{"compound": "Ag1 Al3 As2 Se2", "space_group": "P-4m2, No. 115", "method": "r2SCAN meta-GGA", "computed bandgap [eV]": 1.66}
{"compound": "Mg10Cr3S13", "space_group": "R3", "method": "r2SCAN meta-GGA", "largest site-resolved magnetic moment [μ_B]": 3.51, "magnetisation μ_0M [T]": 0.00, "lowest energy among non-FM spin configurations, referenced to FM [meV per magnetic atom]": -14}
{"compound": "As1 La2 Li1 O6", "space_group": "P2/c, No. 13", "system": "temperature: 300", "method": "r2SCAN meta-GGA", "r2SCAN BTE lattice thermal conductivity along c at room temperature [W m⁻¹ K⁻¹]": 2.75}
{"compound": "MnP-type PtGe", "method": "r2SCAN meta-GGA", "ω_log [meV]": 10.6, "r2SCAN product λ⟨ω²⟩ of EPC constant and mean square phonon frequency [meV²]": 62}
{"compound": "As2 Si1 Zn1", "space_group": "Pna2_1, No. 33", "method": "r2SCAN+rVV10", "formation energy from the elements [eV per atom]": -0.26, "lab value": "As2 Si1 Zn1 (I-42d): formation enthalpy = -92.9 kJ/mol, or -0.241 eV/atom"}
{"compound": "Au3 P6 Sn5", "space_group": "I-43m, No. 217", "system": "temperature: 600, bands: hse06, carriers: holes, doping: 19", "method": "strained cells' stresses (r2SCAN+rVV10)", "longitudinal elastic constant supplied to AMSET [GPa]": 114}
{"compound": "B2 Mg3 O2", "space_group": "R-3m, No. 166", "method": "rev-vdW-DF2", "formation energy from the elements [eV per atom]": -1.69}
{"compound": "ScSbO4", "space_group": "P21/c", "method": "r2SCAN meta-GGA", "bulk modulus K [GPa]": 195}
{"compound": "Sr1 Te4 Y3", "space_group": "Pm-3m, No. 221", "method": "r2SCAN, for the best-conducting or the mean polarisation", "E_pl of the lowest plasmon mode (best-conducting or average polarization) [eV]": 2.03}
{"compound": "As2 Sn1", "space_group": "C2/m, No. 12", "method": "r2SCAN meta-GGA", "shear modulus μ [GPa]": 20, "tensile modulus [GPa]": 50}
{"compound": "Mn1 S4 Sb2", "space_group": "R-3m, No. 166", "method": "derived from Berry phases for the Born charges (r2SCAN+rVV10)", "⟨Z*⟩(Sb) [e]": 4.95}
{"compound": "stoppaniite (Be3Fe2Si6O18)", "method": "r2SCAN+U", "formation energy from the elements [eV per atom]": -2.86}